First-principles data

Within r2SCAN+rVV10, the (111) surface of AcCdSbSe (space group Pmmn) is found to have a surface energy of 0.7 J/m². Within r²SCAN, Ba2IrO4 (111) (space group C2) (remark: may be polar) is found to have a surface energy of 0.7 J/m². The (210) surface of K2TaWO6 (space group Fm-3m) was studied in r²SCAN, where its surface energy equals 1.3 J/m². Within r²SCAN, La2AlRuO6 (010) (space group P2_1/c) is found to have a surface energy of 1.5 J/m². Ca17CuMo5ReO36 (110) (space group P1) was studied in r²SCAN (remark: may be polar), where its surface energy equals 1.0 J/m². Within r2SCAN+rVV10, KYZnTe3 (130) (space group Cmcm) is found to have a surface energy of 0.4 J/m². Within r²SCAN, In2SnO5 (100) (space group Cmcm) is found to have a surface energy of 0.9 J/m². Within r²SCAN, Ta3Ga2N (110) (space group P4_132) is found to have a surface energy of 1.9 J/m². Within r2SCAN+rVV10, Li7Ag5Sc4Sn4O20 (010) (space group C2/m) is found to have a surface energy of 1.4 J/m². TaPt2 (001) (space group Pnma) was studied in r²SCAN, where its surface energy equals 2.2 J/m². LiZn2InS4 (110) (space group I-4) was studied in r2SCAN+rVV10 (remark: may be polar), where its surface energy equals 0.8 J/m². The (010) surface of Mn4GaB4 (space group Immm) was studied in r²SCAN, where its surface energy equals 1.2 J/m². Tl4TiO4 (100) (space group I-4) was studied in r2SCAN+rVV10, where its surface energy equals 0.3 J/m². Within PBEsol, SmFe2Si2 (001) (space group I4/mmm) (no spin) is found to have a surface energy of 1.8 J/m². BiBO3 (010) (space group P2_12_12_1) was studied in r²SCAN, where its surface energy equals 0.6 J/m². Within r²SCAN, ScTiN2 (20-21) (space group P6_3/mmc) is found to have a surface energy of 2.1 J/m².